Calculated properties

## uncoated beta-Ga$_{2}$O$_{3}$(010), ordered monolayer of the sulfonic acid C8H18O3S (R-SO3H → RSO3* + H*, R = octyl, H* on a surface anion), surface density 1.46 molecules per nm², 1 in each cell
BEEF-vdW on rev-vdW-DF2 geometries results
remark: this kind of calculation missed its lab check; such changes were mostly too negative
coating-induced work function change Δφ from the vacuum level shift under flat-band conditions: -0.71 eV

## theta-TaN(0001) terminated by Ta, ordered monolayer of the phosphonic acid C10H6F17O3P (R-PO(OH)2 → RPO3H* + ½ H2, R = 1H,1H,2H,2H-perfluorodecyl), surface density 3.84 molecules per nm², 2 in each cell
BEEF-vdW on rev-vdW-DF2 geometries results
remark: this kind of calculation missed its lab check; such changes were mostly too negative; a head's P has sunk onto the metal, so it's no plain phosphonate; a packing that reacted further is lower, so the layer may not last; a proton has passed between the heads, so the equation gives their average form
change in work function after coating (Δφ): -0.06 eV

## unmodified AlN (10$\bar{1}$0) surface, ordered monolayer of the alcohol C12H26O (R-OH → RO* + H*, R = dodecyl, H* on a surface anion), surface density 4.32 molecules per nm², 2 in each cell
rev-vdW-DF2 results
remark: this kind of calculation missed its lab check; such changes were mostly too negative
coating-induced work function change Δφ from the vacuum level shift under flat-band conditions: -0.19 eV

## unmodified GaN (10$\bar{1}$0) surface, ordered monolayer of the thiol C4H10S (R-SH → RS* + H*, R = butyl, H* on a surface anion), surface density 3.04 molecules per nm², 1 in each cell
BEEF-vdW on rev-vdW-DF2 geometries results
remark: this kind of calculation missed its lab check; such changes were mostly too negative
coating-induced work function change Δφ from the vacuum level shift under flat-band conditions: -0.17 eV

## bare WC(0001), ending in W, ordered monolayer of the carboxylic acid C11H5F17O2 (R-COOH → RCOO* + ½ H2, R = 1H,1H,2H,2H-perfluorodecyl), surface density 2.73 molecules per nm², 1 in each cell
BEEF-vdW on rev-vdW-DF2 geometries results
remark: this kind of calculation missed its lab check; such changes were mostly too negative; a carboxylate has bent over, and binds through its carbon too
change in work function after coating (Δφ): 0.04 eV

## bare rutile TiO2(110), ordered monolayer of the thiol C11H24S (R-SH → RS* + H*, R = undecyl, H* on a surface anion), 3.49 molecules per nm², 2 per cell
optB88-vdW on rev-vdW-DF2 geometries results
remark: this kind of calculation missed its lab check; sensitive to the slab's thickness; such changes were mostly too negative; protons moved, so the layer isn't quite the equation's product
coating-induced work function change Δφ from the vacuum level shift under flat-band conditions: -1.22 eV

## bare Ru(10$\bar{1}$0) surface, ordered monolayer of the carboxylic acid C9H18O2 (R-COOH → RCOO* + ½ H2, R = octyl), surface density 4.36 molecules per nm², 1 in each cell
r2SCAN+rVV10 on rev-vdW-DF2 geometries results
remark: this kind of calculation missed its lab check; such changes were mostly too negative
change in work function after coating (Δφ): -1.37 eV

## bare Au(111) surface, ordered monolayer of the carboxylic acid C7H6O2 (R-COOH → RCOO* + ½ H2, R = phenyl), surface density 4.58 molecules per nm², 2 in each cell
optB88-vdW on rev-vdW-DF2 geometries results
remark: this kind of calculation missed its lab check; such changes were mostly too negative; noisy by about 0.05 eV; without the herringbone reconstruction
change in work function after coating (Δφ): -1.07 eV

## unmodified NiAl (110) surface, ordered monolayer of C6H6O (R-OH → RO* + ½ H2, R = phenyl), surface density 3.46 molecules per nm², 2 in each cell
optB88-vdW on rev-vdW-DF2 geometries results
remark: this kind of calculation missed its lab check; such changes were mostly too negative; noisy by about 0.05 eV
change in work function after coating (Δφ): -1.13 eV

## unmodified RuAl (110) surface, ordered monolayer of the phosphonic acid C6H2F5O3P (R-PO(OH)2 → RPO3H* + ½ H2, R = pentafluorophenyl), surface density 2.66 molecules per nm², 1 in each cell
rev-vdW-DF2 results
remark: this kind of calculation missed its lab check; r2SCAN+rVV10's magnetism here may be an artefact; such changes were mostly too negative
change in work function after coating (Δφ): 0.04 eV

## bare monoclinic HfO2(001), ordered monolayer of the carboxylic acid C12H25NO2 (R-COOH → RCOO* + H*, R = 11-aminoundecyl, H* on a surface anion), 3.79 molecules per nm², 1 per cell
r2SCAN+rVV10 on rev-vdW-DF2 geometries results
remark: this kind of calculation missed its lab check; such changes were mostly too negative; the surface may rebuild to a lower form; includes a rearrangement of the surface
coating-induced work function change Δφ from the vacuum level shift under flat-band conditions: -2.83 eV

## bare α-Al2O3(0001), ordered monolayer of the phosphonic acid C11H26NO3P (R-PO(OH)2 → RPO3H* + H*, R = 11-aminoundecyl, H* on a surface anion), 3.41 molecules per nm², 2 per cell
r2SCAN+rVV10 on rev-vdW-DF2 geometries results
remark: this kind of calculation missed its lab check; such changes were mostly too negative; protons moved, so the layer isn't quite the equation's product; includes a rearrangement of the surface
coating-induced work function change Δφ from the vacuum level shift under flat-band conditions: -0.43 eV

## Ge(111), with one H on each top Ge atom, ordered monolayer of the alkene C10H20 (Ge-H* + R-CH=CH2 → Ge-CH2CH2R*, R = octyl), 4.81 molecules per nm², 2 per cell
BEEF-vdW on rev-vdW-DF2 geometries results
remark: this kind of calculation missed its lab check; such changes were mostly too negative
coating-induced work function change Δφ from the vacuum level shift under flat-band conditions: -0.89 eV

## bare w-ZnO(10$\bar{1}$0), ordered monolayer of the thiol C11H24S (R-SH → RS* + H*, R = undecyl, H* on a surface anion), surface density 3.98 molecules per nm², 2 in each cell
BEEF-vdW on rev-vdW-DF2 geometries results
remark: this kind of calculation missed its lab check; such changes were mostly too negative
coating-induced work function change Δφ from the vacuum level shift under flat-band conditions: -0.67 eV

## bare TiN(100), ordered monolayer of the carboxylic acid C13H23F3O2 (R-COOH → RCOO* + ½ H2, R = 12,12,12-trifluorododecyl), 3.74 molecules per nm², 1 per cell
rev-vdW-DF2 results
remark: this kind of calculation missed its lab check; such changes were mostly too negative
change in work function after coating (Δφ): 0.97 eV

## bare Ni(111) surface, ordered monolayer of the alkyne C20H38 (R-C≡CH → RCC* + ½ H2, R = octadecyl), surface density 3.85 molecules per nm², 1 in each cell
BEEF-vdW on rev-vdW-DF2 geometries results
remark: this kind of calculation missed its lab check; such changes were mostly too negative
change in work function after coating (Δφ): -1.24 eV